compound & method & z(Hf) − z(top atoms of clean surface) [Å] & distance of Hf from the ideal lattice position [Å] & nearest Hf–Si separation [Å] & nearest Hf–Mo separation [Å] & q_Bader(Hf) [e] & maximal displacement magnitude among host atoms [Å] \\
\hline
Hf in place of one Si atom in the top plane of the Mo/Si-terminated tetragonal MoSi2(110) surface & rev-vdW-DF2 & 0.25 & 0.26 & 2.63 & 2.70 & 1.18 & 0.12 \\